With r²SCAN+rVV10, we obtain for Pm1 S6 Sm2 Tl3 in No. 12 an electron band mass of 0.87 m0.

With DFT (r2SCAN), we obtain for K2 Mg2 Nb4 O13 in No. 12 an electron band mass of 2.60 m0.

Calculations on Cl6 Cs1 Na1 Zr1 in No. 163 with r²SCAN+rVV10 yield an electron band mass of 15.00 m0.

Calculations on Ac2 O5 S2 Ti2 in No. 139 with DFT (r2SCAN) yield an electron band mass of 0.96 m0.

With r²SCAN+rVV10, we obtain for C$_2$H$_6$ClCuN$_7$ in No. 14 an electron band mass of 36.00 m0.

Calculations on C$_{10}$H$_{14}$NO$_5$P in No. 4 with r²SCAN+rVV10 yield an electron band mass of 1.70 m0.

Calculations on SrCo$_2$(HAsO$_4$)(AsO$_4$)(OH)·H$_2$O in No. 14 with r²SCAN+U yield an electron band mass of 0.49 m0.

With r²SCAN+U, we obtain for O9 P2 V2 Zn1 in No. 62 an electron band mass of 6.00 m0.